DFT results

Calculations on the (20-23) surface of V3W2B4C3 (P-6m2) with r²SCAN yield a surface energy of 2.9 J/m².

Calculations on the (1-10) surface of HgZn2In4Se9 (P1) with r2SCAN+rVV10 yield a surface energy of 0.6 J/m².

Calculations on the (101) surface of RhVTe2 (P21/m) with r2SCAN+rVV10 yield a surface energy of 0.8 J/m².

With r²SCAN, we obtain for the (310) surface of Ba(O2)3 (C2/c) a surface energy of 0.1 J/m².

Calculations on the (010) surface of NiPd2Se (Cmcm) (no spin) with r²SCAN yield a surface energy of 0.7 J/m².

Calculations on the (0001) surface of Li2SiF6 (P321) with r²SCAN yield a surface energy of 0.5 J/m².

With r²SCAN, we obtain for the (112) face of SrLa3Y3HfO12 (P1, triclinic) a surface energy of 1.2 J/m².

Calculations on the (010) face of Li3Mg2Ni2RuO8 (Cmm2, orthorhombic) with r²SCAN (remark: may be polar) yield a surface energy of 1.2 J/m².